First-principles data

At the DFT (PBEsol) level, Mg4InGaP2N8 (space group Pm) shows an elastic-constant Debye temperature T_D of 647.0 K.
According to HSE06 hybrid DFT, Ti2ZnSn (space group No. 123) has an elastic-constant Debye temperature T_D of 357.9 K.
At the DFT (PBEsol) level, Zn2SnS4 (space group No. 82) shows an elastic-constant Debye temperature T_D of 291.5 K.
At the DFT-LDA level, CuGa3P2Se2 (space group P-4m2) shows an elastic-constant Debye temperature T_D of 347.5 K.
At the HSE06 hybrid DFT level, Cs2SrCl4 (space group No. 139) shows an elastic-constant Debye temperature T_D of 154.9 K.
According to PET-OMat-S (machine-learned potential), CoFe2Cu2 (space group No. 10) has an elastic-constant Debye temperature T_D of 399.9 K.
At the DFT (PBEsol) level, RbKSe (space group P42/mmc) shows an elastic-constant Debye temperature T_D of 157.1 K.
According to DFT (PBEsol), Cu2SnSiAs4 (space group No. 121) has an elastic-constant Debye temperature T_D of 257.5 K.
At the DFT (PBEsol) level, LaBiO2I2 (space group No. 99) shows an elastic-constant Debye temperature T_D of 178.3 K.
According to GAM, NaCdP (space group No. 194) has an elastic-constant Debye temperature T_D of 232.9 K.
At the DFT-LDA level, CuAl3P2Se2 (space group No. 115) shows an elastic-constant Debye temperature T_D of 387.2 K.
According to r2SCAN meta-GGA, Sc2SbSe (space group No. 166) has an elastic-constant Debye temperature T_D of 348.2 K.
According to DFT (PBEsol), Sc3InGaN5 (space group No. 44) has an elastic-constant Debye temperature T_D of 664.8 K.
At the HSE06 hybrid DFT level, SrZnO2 (space group No. 152) shows an elastic-constant Debye temperature T_D of 352.2 K.
According to SevenNet-0 (machine-learned potential), Ba2SrSnO (space group No. 123) has an elastic-constant Debye temperature T_D of 196.8 K.
According to DFT (PBEsol), Ag4Zn (space group No. 71) has an elastic-constant Debye temperature T_D of 214.2 K.